Q: What does LAK ΔSCF on r2SCAN geometries give for an O atom (of a hydroxyl; neighbours Zn at 1.97 Å (which has 4 O), Zn at 2.04 Å (4 O), Zn at 2.12 Å (5 O); H at 0.987 Å; 0.99 Å from the defect) at interstitial H (charge +1; as a hydroxyl; nearest metals Zn at 2.4 Å, Zn at 2.4 Å, Zn at 2.5 Å, Zn at 2.5 Å and Zn at 2.7 Å) in a-GaZnO (Ga:Zn = 1:5) (remark: a learned potential made the glass; without the cell's charged background, about 0.2 eV higher per unit of positive charge)?
A: The oxygen 1s core-level binding energy minus its mean value in the film without defects is 1.39 eV.

Task: estimate the PBEsol ΔSCF on r2SCAN+rVV10 geometries result for an O atom (bonded to C and Ti, and to Hf of the surface; one of 3 alike) of intact adsorbed Ti(OMe)4 on amorphous HfO₂ with 6.7 OH groups/nm² (adsorbed at a surface density of 0.84 × 10¹⁴ per cm²) (remark: not checked against measurements; one small patch, and a learned potential made the glass; a bond of the surface opens).
Answer: core-level O 1s binding-energy shift (relative to O bonded to C and Ti in gaseous Ti(OMe)4) -0.90 eV

Q: What does r2SCAN ΔSCF on r2SCAN+rVV10 geometries give for an O atom (bonded to N, and to Ta of the surface) of intact adsorbed NO on distorted, bare (100) slab of cubic TaN (adsorbed at a surface density of 0.65 × 10¹⁴ per cm²) (remark: not checked against measurements; the thin slab distorts; the surface is metastable, as it has a lower form; the slab is probably too thin, so it may be 0.4 eV off; a bond of the surface opens)?
A: The work-function-corrected O 1s binding energy shift vs. O with 2 bonded H neighbours in H₂O vapour (Φ of the adsorbate-free surface added) is -4.71 eV, the initial-state O 1s binding energy shift (vs. O bound to 2 H in gaseous H₂O, work function of the adsorbate-free surface added) is 0.60 eV and the final-state (FS) term of the O 1s CLS (ref. O bound to 2 H in H₂O gas, adsorbate-free surface WF added) is -5.31 eV.

Task: estimate the PBEsol ΔSCF on HSE06 geometries result for an O atom (bonded to 3 Hf at 2.14 to 2.24 Å and 1 In at 2.29 Å; 0.5 Å into the amorphous HfO2 from the interface) in a stack of amorphous HfO2 on amorphous In3GaZn2O8 (remark: atoms' shifts narrowly missed their lab check; one small model of the interface).
Answer: O 1s binding energy shift relative to the average inside the amorphous HfO₂ 0.47 eV, O 1s BE shift due to initial-state effects, relative to the average BE inside the a-HfO₂ layer 0.59 eV and screening contribution to the O 1s binding energy shift relative to the average in the amorphous HfO₂ interior -0.12 eV

Task: estimate the r2SCAN ΔSCF result for a pair made of Nb at the Zr position and Sc at the Zr position (Nb_Zr–Sc_Zr) in monoclinic ZrO₂ (P2₁/c, #14) (charge 0, atom: O with 1 Nb at 1.88 Å, 1 Sc at 2.17 Å and 1 Zr at 2.22 Å, 1.9 Å from the defect) (remark: such values missed their lab check).
Answer: O 1s binding energy shift with respect to the corresponding site in the pristine bulk 0.39 eV, O 1s core-level binding energy shift relative to the average over O sites in the perfect crystal 0.16 eV, initial-state O 1s binding-energy shift with respect to the corresponding site in the pristine crystal 0.60 eV and screening contribution to the O 1s binding-energy shift with respect to the corresponding site in the pristine crystal -0.21 eV

Q: What does r2SCAN ΔSCF give for an O atom (neighbours Zn at 2.01 Å (which has 4 O), In at 2.09 Å (4 O), In at 2.24 Å (5 O), In at 2.28 Å (6 O); 2.61 Å from the defect) at an O vacancy (charge 0; the missing O was bonded to 3 In and 1 Zn; nearest metals Zn at 1.6 Å, In at 2.1 Å, In at 2.3 Å, In at 2.8 Å and In at 2.9 Å) in amorphous oxide with a metal composition of In:Ga:Zn = 5:1:6 (remark: not checked against measurements; a learned potential made the glass)?
A: The oxygen 1s core-level binding energy minus its mean value in the film without defects is 0.43 eV.

Task: estimate the r2SCAN ΔSCF result for an O atom (of a hydroxyl; neighbours In at 2.34 Å (which has 6 O), In at 2.37 Å (6 O), In at 2.38 Å (5 O), In at 2.48 Å (6 O); H at 0.983 Å; 0.98 Å from the defect) at interstitial H (charge -1; as a hydroxyl; nearest metals In at 2.4 Å, In at 2.6 Å, In at 2.6 Å, In at 2.9 Å and In at 2.9 Å) in a-In₂O₃ (remark: a learned potential made the glass; it may ionize in a larger cell; metals trap two of the electrons, and in HSE06 such forms are almost never as stable as charge +1; includes a lasting rearrangement of the glass; without the cell's charged background, about 0.2 eV higher per unit of positive charge).
Answer: oxygen 1s core-level binding energy minus its mean value in the film without defects 1.11 eV

Task: estimate the r2SCAN ΔSCF result for an O atom (neighbours Ga at 1.83 Å (which has 4 O), Zn at 2.02 Å (4 O), In at 2.09 Å (5 O); 2.58 Å from the defect) at an O vacancy (charge +2; the missing O was bonded to 2 In, 1 Ga and 1 Zn; nearest metals Zn at 2.2 Å, Ga at 2.3 Å, In at 2.5 Å, In at 2.5 Å and Ga at 3.2 Å) in amorphous oxide with a metal composition of In:Ga:Zn = 4:1:1 (remark: not checked against measurements; a learned potential made the glass; includes a lasting rearrangement of the glass; without the cell's charged background, about 0.2 eV higher per unit of positive charge).
Answer: oxygen 1s core-level binding energy minus its mean value in the film without defects 0.40 eV

Q: What does HSE06 ΔSCF on r2SCAN geometries give for a pair made of Li at the Be position and a H interstitial defect (Li_Be–Hᵢ) in bromellite (BeO) (charge 0, atom: O with 1 H at 0.97 Å and 3 Be at 1.69 Å, 1.0 Å from the defect) (remark: such values missed their lab check)?
A: The change in oxygen 1s binding energy from its perfect-crystal value is 1.99 eV.

Task: estimate the r2SCAN ΔSCF on r2SCAN+rVV10 geometries result for an O atom (in O3; bonded to 2 O) of reacted O3 (turned into CH3O3 (with CH3 from the slab, on Si)) on amorphous SiO2 with 2.1 OSiMe3 and 2.1 OH per nm² (coverage 0.69 per nm²) (remark: not checked against measurements; one small patch, and a learned potential made the glass; the surface is metastable, as it has a lower form; other products may be lower; less sure, as electrons probably drifted into a level that the hole pulls down).
Answer: O 1s binding energy shift referenced to O bonded to 2 O in the free O₃ molecule -7.67 eV and screening contribution to the O 1s CLS vs. O bonded to 2 O in gas-phase O₃ -2.27 eV

Q: What does PBEsol ΔSCF on r2SCAN geometries give for an O atom (bonded to 1 Ti at 2.04 Å, 2 Hf at 2.12 to 2.20 Å and 1 La at 2.51 Å; bonded to the added La; 2.1 Å into the amorphous HfO2 from the electrode's outer plane) at La on Hf's site (2.7 Å into the amorphous HfO2 from the electrode's outer plane) in a stack of Ti₃AlC(001)/amorphous HfO₂/Ti₃AlC(001) (remark: atoms' shifts narrowly missed their lab check; one small model of the interface; the stack's own moments are left out)?
A: The O 1s BE shift vs. the same atom without the defect is -0.32 eV, the initial-state contribution to the O 1s core-level shift relative to the same atom without the defect is -0.34 eV and the final-state component of the O 1s CLS vs. the same atom in the defect-free cell is 0.02 eV.

Q: What does HSE06 ΔSCF give for an O atom (bonded to 2 Si at 1.61 to 1.67 Å with an angle of 131°; 3.1 Å from the defect's centre; 1.5 Å into the amorphous SiO2 from the interface) at a Si dangling bond (backed by two Si and one Ge, a centre of the Pb family) (charge -1; 0.7 Å into the Si0.5Ge0.5 from the interface) in a stack of SiO₂/Si₀.₅Ge₀.₅(001) stack with the Si₀.₅Ge₀.₅ coherently strained to silicon (remark: atoms' shifts narrowly missed their lab check; one small model of the interface; the alloy is an ordered stand-in)?
A: The ΔBE(O 1s) vs. the interior mean of defect-free amorphous SiO₂ is -1.51 eV.

Q: What does r2SCAN ΔSCF give for an O atom (neighbours Ga at 1.80 Å (which has 4 O), Zn at 1.94 Å (4 O), Zn at 1.99 Å (4 O)) in amorphous oxide with a metal composition of In:Ga:Zn = 1:3:6 (no defects, quench #7) (remark: not checked against measurements; a learned potential made the glass)?
A: The oxygen 1s core-level binding energy minus its mean value in the film without defects is -0.39 eV.

Task: estimate the r2SCAN ΔSCF result for an O atom (neighbours Ga at 1.84 Å (which has 4 O), Ga at 1.94 Å (3 O), Ga at 1.98 Å (3 O); 2.49 Å from the defect) at an O vacancy with one H 2.0 Å away (charge -1; as H on metal; the missing O was bonded to 3 Ga; the metals nearest to the vacant site are Ga at 1.2 Å, Ga at 1.5 Å, Ga at 2.9 Å, Ga at 3.3 Å and Ga at 3.5 Å) in a-GaZnO (Ga:Zn = 5:1) (remark: not checked against measurements; a learned potential made the glass; metals trap two of the electrons; includes a lasting rearrangement of the glass; without the cell's charged background, about 0.2 eV higher per unit of positive charge).
Answer: oxygen 1s core-level binding energy minus its mean value in the film without defects 0.09 eV

Q: What does PBEsol ΔSCF on r2SCAN+rVV10 geometries give for an O atom (bonded to C; one of 7 alike) of intact adsorbed Co2(CO)8 on bare CoSi₂(111) slab whose topmost trilayer is Si–Co–Si (adsorbed at a surface density of 0.91 × 10¹⁴ per cm²) (remark: not checked against measurements; at best metastable, as a reacted form is lower; a charge-transfer final state, so the main line may lie higher)?
A: The ΔEB(O 1s) + Φ(adsorbate-free surface), relative to the average over 6 O bonded to C in gaseous Co₂(CO)₈ is -1.71 eV.

Task: estimate the HSE06 ΔSCF on r2SCAN+rVV10 geometries result for an O atom (bonded to Ga and As of the surface) of adsorbed atomic O on clean (110) surface of GaAs (adsorbed at a surface density of 0.74 × 10¹⁴ per cm²) (remark: not checked against measurements; a bond of the surface opens).
Answer: XPS chemical shift of O 1s vs. O bonded to 2 H in H₂O(g) -5.22 eV